Simulation summary

[EAM (force field)] WMo2 in Fmmm, +2% uniaxial strain along [001], other dimensions held: elastic strain energy = 8.821 meV/atom, uniaxial stress (+ tensile, − compressive) = 8.789 GPa
[PET-OMAD-S (machine-learned potential)] Hf1 Os1 Si1 in No. 189, -2.4% uniaxial strain along [11-20]: elastic strain energy = 8.567 meV/atom, uniaxial stress (+ tensile, − compressive) = -7.463 GPa